First-principles data

Task: estimate the r²SCAN+U+rVV10 result for triclinic Rb2MnGeI6 [P1].
Answer: mean Bader atomic volume of rubidium 31.6 Å³, mean Bader atomic volume of manganese 16.1 Å³, mean Bader atomic volume of germanium 21.0 Å³ and mean Bader atomic volume of iodine 53.2 Å³

Q: What does DFT-r2SCAN give for trigonal Nb4In2CN [P-3m1]?
A: The mean Bader atomic volume of niobium is 14.6 Å³, the mean Bader atomic volume of indium is 22.8 Å³, the mean Bader atomic volume of carbon is 11.4 Å³ and the mean Bader atomic volume of nitrogen is 10.1 Å³.